Task: estimate the r²SCAN result for V₃Ti₂CN₄ (P-6m2, hexagonal).
Answer: softest optical mode frequency at q = 0 (negative if unstable) 113.9 cm⁻¹

Q: What does r²SCAN give for Zn₂Hg₂CdS₅ (Imm2, orthorhombic)?
A: The softest optical mode frequency at q = 0 (negative if unstable) is 12.09 cm⁻¹, the average κ_L at 300 K is 1.143 W/(m K) and the isotropic average of the lattice thermal conductivity tensor at 300 K in the absence of isotopic disorder is 1.164 W/(m K).

Task: estimate the r²SCAN result for NiVZrSi₃ (Amm2, orthorhombic).
Answer: softest optical mode frequency at q = 0 (negative if unstable) 113.2 cm⁻¹

Task: estimate the PBEsol result for ZnGa₂In (R-3m, rhombohedral).
Answer: softest optical mode frequency at q = 0 (negative if unstable) 55.24 cm⁻¹

Q: What does r²SCAN give for CaMgScWO6 (Cm)?
A: The softest optical mode frequency at q = 0 (negative if unstable) is 126.3 cm⁻¹.

Q: What does HSE06 give for Al₄Pt₂Ru (R-3m, rhombohedral)?
A: The softest optical mode frequency at q = 0 (negative if unstable) is 98.79 cm⁻¹.

Q: What does PBEsol give for SrBaB₂Se₅ (P1, triclinic)?
A: The softest optical mode frequency at q = 0 (negative if unstable) is 41.32 cm⁻¹, the mean electronic dielectric constant ε_∞ is 5.053 and the static refractive index n(0) averaged over directions is 2.248.

Q: What does PET-OMAD-S+D3(BJ) (machine-learned potential) give for BiSeI (P63mc)?
A: The softest optical mode frequency at q = 0 (negative if unstable) is 23.43 cm⁻¹.